First-principles data

According to r2SCAN meta-GGA, Ba2GaNbO6 [Fm-3m, cubic] has an E_hull of 0.0 meV per atom, a cohesion energy of 5.98 eV/atom and a density of 6.76 g/cc.
At the r2SCAN meta-GGA level, La6CrGe2S14 [P1] shows an E_hull of 0.0 meV per atom, a cohesion energy of 5.20 eV/atom and a density of 4.50 g/cc.